First-principles data

Formula; Space group; System; Theory; Remark; Result
VPd₃Cu₂; P4/mmm; -; DFT (PBEsol); -; bulk modulus 196 GPa
SrLa₃Pd₄As₄; C2/m; -; DFT (PBEsol); -; formation energy -1.20 eV per atom
CaMgSb₂(100) slab; Pmmn; 4.4 Å film; HISS; -; calculated smallest direct gap 1.091 eV
Co₃Al₂Si; P4/mmm; -; DFT (PBEsol); -; "transverse speed of sound in a polycrystal 4.041 km/s; elastic Debye temperature 603.0 K"
K3CrO8; I-42m; Ba substituting for K (12-fold site), 1 in 6; DFT (r2SCAN); -; "net spin moment of the cell 3 μB; largest spin moment on one atom 1.521 μB"
ordered Sn₀.₃₇₅Ge₀.₀₆₂₅Si₀.₅₆₂₅; Cm; P atom occupying a Si lattice site (site 8 of 9), 1 in 27; PET-MAD-S 1.6 (machine-learned potential); -; substitution energy 0.37 eV
Ca2MnWN4; Pmn21; -; r²SCAN50; -; "calculated widest gap near the Fermi level 5.624 eV; calculated gap between filled and empty levels 5.624 eV; largest spin moment on one atom 4.337 μB"
Ba₂Pt₂Al(101̄0) slab; R3̄m; 5.0 Å film; DFT (r2SCAN); doubtful: the cells may differ in a second way, such as a distortion that only some of them made, so their differences needn't come from the stated change; density of states within about 0.2 eV of the Fermi level 0.554 states/eV per atom
CaMg₂Pd₉; P4/mmm; Zn atom occupying a Mg lattice site, 1 in 4; DFT (r2SCAN); -; substitution energy 0.66 eV
InGaAsSb; P3m1; Hg atom occupying a Ga lattice site, 1 in 9; SevenNet-l3i5 (machine-learned potential); -; substitution energy 0.55 eV
La₃Pt₄Ge₄; Immm; neutral Ge vacancy (5-fold site), 33-atom cell; DFT (r2SCAN); -; "mean outward shift of the defect site's first shell of neighbours -0.096 Å; largest shift of a host atom 0.334 Å"
Ag2HgSnSTe3; Cm; Ge substituting for Sn, 1 in 4; hybrid DFT (HSE06); -; substitution energy 0.39 eV
SrPdBi₂O₆; R3; Si atom occupying a Bi lattice site (site 2 of 2), 1 in 8; DFT (PBEsol); -; "net spin moment of the cell 1 μB; largest spin moment on one atom 0.146 μB"
BaPd₂GaSb(100) slab; P4/nmm; 6.9 Å film; PET-OMAD-S (machine-learned potential); -; surface energy 0.73 J/m²
CdHg4Te5; Imm2; (100) surface, 4.6 Å film; DFT (PBEsol); -; electron affinity 3.64 eV
Ti₃Cu₂Ga; P4/mmm; Al atom occupying a Ga lattice site, 1 in 4; DFT (r2SCAN); -; density of states within about 0.4 eV of the Fermi level 0.983 states/eV per atom
thallium(III) fluoride (TlF₃); Pnma; (100) facet, 8.8 Å film; HSEsol; -; electron affinity 7.01 eV
AlB₃N₄(112̄0) slab; R3m; 4.0 Å film; PET-MAD-S 1.6 (machine-learned potential); -; surface energy 1.91 J/m²
Ni₂CuSb; -; (110) slab, about 10 Å thick, with Ag for the outermost Cu; DFT (PBEsol); -; "mean distance to the nearest neighbour 2.498 Å; height between the outermost atoms 8.987 Å; distance from a replaced site to the nearest atom of the rest of the film 2.709 Å"
W₇Ni₆; R3̄m; -; DFT (r2SCAN); -; density of states within about 0.4 eV of the Fermi level 0.919 states/eV per atom
Al2O3; Pbcn; Er substituting for Al, 1 in 16; optB88-vdW+U+SOC; doubtful; "net spin moment of the cell 2.872 μB; largest spin moment on one atom 2.839 μB; largest orbital moment on one atom, in size 2.255 μB"
HfZr₂N(010) slab; Immm; 10.9 Å film; hybrid DFT (HSE06); -; calculated band gap 0.00 eV
La₃Pt₂NiZn₃; P6̄2m; neutral interstitial Pt, 27-atom cell; mBEEF; -; density of states within about 0.4 eV of the Fermi level 0.594 states/eV per atom
Ta5W3; Im-3m; -; BLYP; -; volume 17.9 Å³ per atom